Crystal & System & Functional & Remark & Number of contacts per unit area between film H and electrode W atoms [per nm²] & Shortest distance from a film hydrogen atom to an electrode tungsten atom [Å] & Average H–W contact length (H in the film, W in the electrode) [Å] & Number of contacts per unit area between film O and electrode W atoms [per nm²] & Shortest distance from a film oxygen atom to an electrode tungsten atom [Å] & Average O–W contact length (O in the film, W in the electrode) [Å] \\
\hline
a shorted capacitor of polar (Pca21) ZrO2 (001) between W(110) electrodes & 8 cation planes thick, bcc W strained to fit the film, abrupt single-domain model, polarization counted from cubic fluorite, with 1/2 O added and 1/2 H added for each outermost cation at its top interface, polarized toward the top interface, at the interface that the polarization points toward & r2SCAN+rVV10 & not checked against measurements & 5.0 & 1.77 & 1.91 & 18.8 & 2.02 & 2.16 \\